triclinic Fe5GaIr5Ni (P1, #1)
functional: PBEsol+DMFT
remark: not the ground state
largest screened d-shell local moment in the paramagnetic phase: 1.811 Bohr magnetons
maximum equal-time d-shell moment: 2.379 Bohr magnetons
quasiparticle mass renormalisation: 2.818

(1 0 0) tetragonal AlFe2Zn surface (I-4m2, #119), 3.6 Å slab
functional: vdW-DF2
work function Φ: 3.60 eV

CsKLi2TiSe4 (P2)
functional: PBEsol
mh* (harmonic average over directions): 0.898 mₑ
median photon energy hν for optical transitions: 5.199 eV
mixing energy relative to K2Li2TiSe4 and Cs2Li2TiSe4 in the C222 structure: 2.654 meV per atom

Sr3Cu2O5 (Immm), (010) surface, 7.8 Å film
functional: r2SCAN
surface energy: 1.08 J m⁻²

orthorhombic Br2CaClIn (Cmcm, #63)
functional: HSE06
theoretical largest energy gap near the Fermi level: 3.884 eV
theoretical E_gap (HOMO-LUMO): 3.884 eV

B7N5P2 (R3m), Te substituting for P (site 1 of 2), 25% Te
functional: TASK
density of electronic states g(E) within roughly 0.4 eV on either side of the Fermi level: 0.070 states/eV per atom

monoclinic Mo2S3Se3Ti (Cm, #8), two-dimensional crystal, 1 layer thick
functional: r2SCAN+rVV10
remark: doubtful
conduction band minimum below the vacuum level: 5.64 eV

monoclinic As3Ga2In2P (Pm, #6), Se_P, substituted fraction x = 1/4
functional: r2SCAN+D3(BJ)-ATM
theoretical largest energy gap near the Fermi level: 0.494 eV
theoretical E_gap (HOMO-LUMO): 0.000 eV

(0 1 0) orthorhombic AuCa2Ga surface (Amm2, #38), 8.2 Å slab
functional: r2SCAN+D3(BJ)-ATM+SOC
remark: doubtful: it includes the strain energy of another functional's geometry
surface energy: 0.89 J m⁻²

corundum-type titanium(III) oxide, Hf_Ti, substituted fraction x = 1/16
functional: PBEsol
density of electronic states g(E) within roughly 0.4 eV on either side of the Fermi level: 0.585 states/eV per atom

VCu2, (101) film, about 10 Å thick ({331} on the underlying cubic axes), with Ag for the outermost Cu
functional: PBEsol
work function Φ: 4.53 eV

DyPd2Pb (Fm-3m)
functional: MACE-MPA-0 (machine-learned potential)
cell volume per atom: 20.6 Å^3/atom

(10-10) trigonal Bi2La3Se surface (P-3m1, #164), 7.8 Å slab
functional: PBEsol
work function Φ: 2.97 eV

Ruddlesden-Popper strontium orthotitanate, Y_Sr, substituted fraction x = 1/10
functional: r2SCAN
remark: doubtful
total magnetic moment per cell: 0.111 Bohr magnetons
maximum site-projected spin moment: 0.018 Bohr magnetons

(10-10) hexagonal Au2CuMg3Y3 surface (P-62m, #189), 19.6 Å slab
functional: SCAN+rVV10
work function Φ: 3.37 eV

PbSnSe2 (P-1), neutral Pb vacancy (site 1 of 2), 24-atom cell, from the pure elements
functional: PBEsol
formation enthalpy: 1.39 eV

α-PbO2 (Pbcn), Al substituting for Pb, 1 in 8
functional: PBEsol+SOC
total magnetic moment per cell: 1.074 Bohr magnetons
maximum site-projected spin moment: 0.395 Bohr magnetons
magnitude of the largest atomic orbital magnetic moment: 0.003 Bohr magnetons

rhombohedral CSi6 (R3m, #160), S_C (site 1 of 2), substituted fraction x = 1/8
functional: SevenNet-l3i5 (machine-learned potential)
energy of substitution: -1.71 eV

Ti4Pt4GeSi3 (I-42m), neutral Ti-on-Pt antisite, 24-atom cell, from the pure elements
functional: MACE-MPA-0 (machine-learned potential)
formation enthalpy: 3.73 eV

tetragonal Ag2MgSe4Si (I-42m, #121)
functional: r2SCAN50
theoretical largest energy gap near the Fermi level: 4.285 eV
theoretical E_gap (HOMO-LUMO): 4.285 eV

rhombohedral Al4Ir2LaPd (R-3m, #166)
functional: BLYP
remark: doubtful: it includes the strain energy of another functional's geometry
formation energy from the elements: -0.84 eV per atom

Ra2TeH2, (101) film, about 8 Å thick (on the ordered crystal's own axes), with F for the outermost H
functional: r2SCAN
valence band maximum below the vacuum level: 2.63 eV

trigonal CGe14Sn (P3m1, #156), neutral V_Ge (site 13 of 14), 48-atom supercell, elemental reference states
functional: r2SCAN+SOC
remark: doubtful: it includes the strain energy of another functional's geometry
formation enthalpy: 1.26 eV

hexagonal NTi2Zn (P63/mmc, #194), Mo_Zn, substituted fraction x = 1/8
functional: PBEsol
energy of substitution: 1.05 eV

rhombohedral AlBi2FeO6 (R-3, #148), neutral V_Bi, cell size N_atoms = 40
functional: r2SCAN
remark: not the ground state
total magnetic moment per cell: 17 Bohr magnetons
maximum site-projected spin moment: 3.869 Bohr magnetons

SnGeSSe3 (Cm), sheet, 2 layers
functional: r2SCAN+rVV10
remark: doubtful
valence band maximum below the vacuum level: 5.96 eV

ScAgGe (P-6m2)
functional: PET-OMAD-S (machine-learned potential)
G_Hill: 49.11 GPa
Hill-averaged Young's modulus: 125.7 GPa
elastic stiffness constant C11: 181.3 GPa
elastic stiffness constant C12: 89.10 GPa
elastic stiffness constant C13: 57.83 GPa
elastic stiffness constant C33: 116.0 GPa

Sb2S3, neutral Sb vacancy (site 2 of 2) in a sheet, 30-atom cell
functional: SOGGA
work function Φ: 5.29 eV

orthorhombic indium monosulfide (InS) (Pnnm, #58), Ti_In, dopant: Ti, 25%
functional: r2SCAN
total magnetic moment per cell: 1 Bohr magnetons
maximum site-projected spin moment: 0.803 Bohr magnetons

famatinite-type Cu3SbSe4, Mo_Cu (site 1 of 2), dopant: Mo, 6.67%
functional: r2SCAN+D3(BJ)-ATM
density of electronic states g(E) within roughly 0.4 eV on either side of the Fermi level: 0.367 states/eV per atom

rhombohedral Ba3Cr2S6 (R-3c, #167), Sr_Ba, substituted fraction x = 1/12
functional: PBEsol
remark: not the ground state
energy of substitution: 0.18 eV

hexagonal Mo2NbTe8W (P-6m2, #187), Sb_Te (site 4 of 4), substituted fraction x = 1/32
functional: r2SCAN+rVV10
lattice constant a: 3.583 Å
cell parameter along the c axis: 27.95 Å
average nearest-neighbor distance at the 3-coordinate dopant site: 2.744 Å
relative variation of the volume per atom: -0.701 %